DFT results

InPd₄Ge (space group No. 62) by DFT-r2SCAN => mean Bader basin volume (Pd) 17.1 Å³, mean Bader basin volume (In) 15.7 Å³, mean Bader basin volume (Ge) 12.3 Å³
LaYIn2 (space group P4/mmm) by DFT-r2SCAN => mean Bader basin volume (La) 25.3 Å³, mean Bader basin volume (Y) 19.8 Å³, mean Bader basin volume (In) 35.2 Å³
In₃PdMg₃ (space group No. 194) by DFT-r2SCAN => mean Bader basin volume (Mg) 7.3 Å³, mean Bader basin volume (Pd) 38.0 Å³, mean Bader basin volume (In) 29.7 Å³
AlGa₃Ag₄Sr₂ (space group No. 115) by DFT-r2SCAN => mean Bader basin volume (Sr) 19.6 Å³, mean Bader basin volume (Ag) 25.4 Å³, mean Bader basin volume (Ga) 20.6 Å³, mean Bader basin volume (Al) 15.6 Å³
FeK₂F₄ (space group No. 139) by r2SCAN+U => mean Bader basin volume (K) 19.5 Å³, mean Bader basin volume (Fe) 9.2 Å³, mean Bader basin volume (F) 15.6 Å³
Be₃AuIr₂ (space group No. 123) by DFT-r2SCAN => mean Bader basin volume (Ir) 21.4 Å³, mean Bader basin volume (Au) 20.2 Å³, mean Bader basin volume (Be) 1.9 Å³
Rb2Ni(H2P2O7)2·2H2O (space group P-1) by r2SCAN+U => mean Bader basin volume (Rb) 26.8 Å³, mean Bader basin volume (Ni) 8.8 Å³, mean Bader basin volume (H) 1.5 Å³, mean Bader basin volume (P) 2.9 Å³, mean Bader basin volume (O) 17.0 Å³
C₄H₂CoN₂O₅S (space group No. 4) by r2SCAN+rVV10 => mean Bader basin volume (Co) 9.1 Å³, mean Bader basin volume (C) 6.6 Å³, mean Bader basin volume (O) 15.6 Å³, mean Bader basin volume (N) 13.0 Å³, mean Bader basin volume (H) 1.5 Å³, mean Bader basin volume (S) 18.7 Å³
inverse Heusler RuFe₂Si by DFT-r2SCAN => mean Bader basin volume (Fe) 10.3 Å³, mean Bader basin volume (Ru) 15.8 Å³, mean Bader basin volume (Si) 11.5 Å³
Zn₆Ag₂Cu (space group No. 15) by DFT-r2SCAN => mean Bader basin volume (Cu) 13.6 Å³, mean Bader basin volume (Ag) 17.7 Å³, mean Bader basin volume (Zn) 14.2 Å³
PuAlAcO₆ (space group No. 149) by r2SCAN+U => mean Bader basin volume (Al) 3.3 Å³, mean Bader basin volume (Ac) 22.7 Å³, mean Bader basin volume (Pu) 13.8 Å³, mean Bader basin volume (O) 15.1 Å³
Ca₃Si₈P₁₄ (space group No. 14) by DFT-r2SCAN => mean Bader basin volume (Ca) 14.9 Å³, mean Bader basin volume (Si) 10.1 Å³, mean Bader basin volume (P) 27.9 Å³